Computed values

| crystal | space group | system | method | remark | result |
|---|---|---|---|---|---|
| W$_3$MoSe$_3$Te$_5$ | P3m1 | substitutional vanadium on the tungsten site (next to 6 Se), 1 in 9 | r²SCAN+rVV10 | - | substitution energy -0.58 eV |
| Ti$_4$CuAl | P4/mmm | neutral missing copper atom (V$_\text{Cu}$), 24-atom cell | vdW-DF | doubtful: the average over energy may be far from the value at the Fermi level itself, and can even change the other way | density of states within about 0.4 eV of the Fermi energy 0.989 states/eV per atom |
| Mg$_9$LaSc$_2$ | C2/m | - | r²SCAN | - | lattice parameter a 10.31 Å; lattice parameter b 5.952 Å; cell length c 10.27 Å |
| MgCu$_2$Se$_2$ | - | (11$\bar{2}$0)-oriented film, about 8 Å thick (on the ordered crystal's own axes), with Te for the outermost Se | r²SCAN | - | valence band maximum below the vacuum level 4.55 eV |